Calculated properties

When the jump of one solute Re atom into a neighboring Mo vacancy in Mo (space group Im-3m) (2.73 Å jump with fractional vector 0.5, 0.5, 0.5) is calculated with r2SCAN + a wind-force scattering model (remark: this method missed its lab check; the scattering model may not suit this case; its sign is often wrong in transition metals), the electromigration wind-force coefficient K, Z*_wind × ρ, with j parallel to the jump vector (negative = force in the direction of electron flow) is 52 micro-ohm cm.